First-principles data

r²SCAN gives RuAl (Pm-3m) (in tension along [110], other stresses relaxed) (remark: run without spin, though a magnetic state lies lower at the highest stress) a strain energy at 15% tensile strain of 217.8 meV atom⁻¹.